Q: What does DFT-r2SCAN give for a Si dangling bond (backed by three Si, a centre of the Pb family) with added H near the interface of SiO<sub>2</sub>/Si(001) (model 3) (0.9 Å from interface 1 on the Si side) (remark: one site in one model; this method missed its lab check)?
A: The Si-H bond length (charge state 0) is 1.490 Å, the harmonic Si-H stretch wavenumber (charge state 0) is 2180 cm-1, the anharmonic Si-H stretch wavenumber (charge state 0) is 2113 cm-1, the harmonic Si-D stretch wavenumber (charge state 0) is 1568 cm-1 and the anharmonic Si-D stretch wavenumber (charge state 0) is 1533 cm-1.